Simulation summary

r²SCAN predicts that Ba₂Pd₂Zn₃ in C2/m has a B0 of 54 GPa.